Simulation summary

r²SCAN+rVV10 predicts that YScSe3 (space group R3c) has a crystallographic density D_x of 4.72 g/cc, an energy above the convex hull of competing phases of 46 meV/atom and a cohesive energy E_c of 5.37 eV per atom.
r²SCAN+rVV10 gives Eu2La2C2Cl5 (space group Immm, orthorhombic) (remark: the magnetic order is undecided) a magnetic moment per atom of 1.21 μ_B/atom.
r²SCAN+U gives Cr2Al3Na5O10 (space group C2/m, monoclinic) a magnetic moment per atom of 0.00 μ_B/atom.
r²SCAN predicts that RhFe2P (space group I-4, tetragonal) has a magnetic moment per atom of 1.30 μ_B/atom.
r²SCAN gives CaCsSb (space group P4/nmm, tetragonal) a ΔE_f of -1.03 eV per atom.
r²SCAN+rVV10 predicts that Zr2HfSe4S2 (space group P3m1, trigonal) has a V/N of 24.5 A^3/atom.
r²SCAN+rVV10 gives MnF2·2H2O (space group C2/m) a V/N of 8.8 A^3/atom.
HSE gives CdLuNaTe3 (space group R3m, rhombohedral) a calculated minimum direct band gap of 2.28 eV, a crystallographic density D_x of 5.90 g/cc and an energy above the convex hull of competing phases of 31 meV/atom.